Computed values

crystal & space group & theory & result \\
\hline
Zn2SnSiAs4 & I-4 & r²SCAN & electrons per atom (filled shells, As 4s) 1.7; band centre from the valence band top (filled shells, As 4s) -10.94 eV; electrons per atom (filled shells, As 4p) 4.0; band centre from the valence band top (filled shells, As 4p) -2.93 eV \\
orthorhombic BaHoCuTe$_3$ & Cmcm & r²SCAN+rVV10 & band centre from the valence band top (filled shells, Te 5s) -11.03 eV; electrons per atom (filled shells, Te 5p) 4.9; band centre from the valence band top (filled shells, Te 5p) -2.65 eV \\